r2SCAN predicts that CaIn8 (I4/mmm) has an absorptive part of the interband relative permittivity at 0.5 eV of 202, an absorptive part of the interband relative permittivity at 0.75 eV of 121, an absorptive part of the interband relative permittivity at 1 eV of 93, an absorptive part of the interband relative permittivity at 1.25 eV of 74, an absorptive part of the interband relative permittivity at 1.5 eV of 51 and an absorptive part of the interband relative permittivity at 2 eV of 22.